Formula & Space group & Functional & Result \\
\hline
Co$_6$NbTi$_5$ & Immm & r2SCAN & mean Bader charge (Ti) 1.32 e; mean Bader charge (Nb) 0.74 e; mean Bader charge (Co) -1.23 e \\
Rb3K2NpS6 & C2/m & r2SCAN+rVV10 & mean Bader charge (Rb) 0.81 e; mean Bader charge (K) 0.81 e; mean Bader charge (Np) 2.03 e; mean Bader charge (S) -1.01 e \\
Cu$_2$Rh$_2$La$_3$Si$_4$ & Immm & r2SCAN & mean Bader charge (La) 1.56 e; mean Bader charge (Rh) -1.24 e; mean Bader charge (Cu) -0.31 e; mean Bader charge (Si) -0.39 e \\
Al$_2$IrBa & R3m & r2SCAN & mean Bader charge (Ba) 1.19 e; mean Bader charge (Ir) -4.16 e; mean Bader charge (Al) 1.48 e \\
ULi$_2$F$_6$ & P$\bar{3}$1m & r2SCAN+U & mean Bader charge (Li) 0.92 e; mean Bader charge (U) 2.89 e; mean Bader charge (F) -0.79 e \\
Rb$_2$SiTe$_3$O$_{12}$ & R$\bar{3}$m & r2SCAN & mean Bader charge (Rb) 0.91 e; mean Bader charge (Si) 3.35 e; mean Bader charge (Te) 3.51 e; mean Bader charge (O) -1.31 e \\
C$_{12}$H$_{12}$Ho$_2$N$_2$O$_{16}$ & P$\bar{1}$ & r2SCAN+rVV10 & mean Bader charge (N) -1.30 e; mean Bader charge (H) 0.28 e; mean Bader charge (Ho) 2.33 e; mean Bader charge (C) 1.25 e; mean Bader charge (O) -1.28 e \\
Rb3Cd2ZnF9 & P-3m1 & r2SCAN & mean Bader charge (Rb) 0.91 e; mean Bader charge (Cd) 1.49 e; mean Bader charge (Zn) 1.52 e; mean Bader charge (F) -0.80 e \\
CuRh$_5$Mg$_6$ & Immm & r2SCAN & mean Bader charge (Mg) 1.58 e; mean Bader charge (Rh) -1.72 e; mean Bader charge (Cu) -0.87 e \\
CrU2N3 & Immm & r2SCAN & mean Bader charge (Cr) 0.95 e; mean Bader charge (U) 1.99 e; mean Bader charge (N) -1.65 e \\
Ni$_8$SbAs$_2$ & C2/m & r2SCAN & mean Bader charge (Ni) 0.02 e; mean Bader charge (Sb) 0.25 e; mean Bader charge (As) -0.22 e \\
Yb2(SeO4)3 & P21/c & r2SCAN & mean Bader charge (Yb) 2.31 e; mean Bader charge (Se) 3.09 e; mean Bader charge (O) -1.16 e \\